First-principles data

## lithium hexafluorostannate (#162)
HSE results
calculated direct band gap: 7.72 eV

## ClMoO₄Tm (#12)
r²SCAN results
formation energy per atom: -2.76 eV/atom

## BiO₄Y (#88)
HSE06+D3 results
net magnetic moment μ: 0.00 μ_B/atom

## BCuO₂ (#122)
r2SCAN+U results
net magnetic moment μ: 0.00 μ_B/atom

## Al₁₈AsN₁₇ (#42)
r²SCAN results
net magnetic moment μ: 0.00 μ_B/atom

## CrF₆NaTl₂ (#225)
r2SCAN+U results
remark: the magnetic order is undecided
largest atom-resolved magnetic moment: 2.41 μ_B
spontaneous magnetization: 0.23 T
energy change from FM to the most stable non-FM ordering: 0.0 meV per magnetic atom

## GaLiNb₂O₄ (#194)
HSE results
formation energy per atom: -2.20 eV/atom

## gadolinium molybdate (#32)
r²SCAN results
remark: the magnetic order is undecided
net magnetic moment μ: 0.00 μ_B/atom

## TiV2Ru2 (I4/mmm), (112) surface
r²SCAN results
work function Φ: 4.11 eV

## Pd5Tl3 (C2/c), (40-1) surface
r²SCAN results
specific surface energy: 1.02 J m⁻²

## (001)-oriented K₂Ni₂O₇Si₂ surface (#12)
r2SCAN+U results
specific surface energy: 0.57 J m⁻²

## N₃NaTi₂ (#36)
r²SCAN results
density: 3.31 g/cm³
decomposition energy ΔEd (compound minus competing phases): 79 meV/atom
cohesive energy: 5.56 eV/atom

## Br₃PtS₄SbSi (#2)
HSE results
calculated direct band gap: 2.33 eV

## GeRhSc (#62), temperature: 1600
PET-MAD, by classical dynamics results
average coefficient of linear thermal expansion between 300 K and 1600 K from MD simulations using a universal machine-learning potential: 13.0 ppm/°C

## 9R-silicon
r²SCAN results
density: 2.31 g/cm³
decomposition energy ΔEd (compound minus competing phases): 7 meV/atom
cohesive energy: 4.66 eV/atom
lab value: Si (Fd-3m): cohesive energy = 450 kJ/mol (enthalpy of sublimation); Si (cubic, Fd-3m): density = 2.33 g/cm³ (298 K)

## Al₂BaCu₃ (#63)
r²SCAN results
density: 5.68 g/cm³
decomposition energy ΔEd (compound minus competing phases): 48 meV/atom
cohesive energy: 3.69 eV/atom
density of states at the Fermi level: 0.45 per eV per atom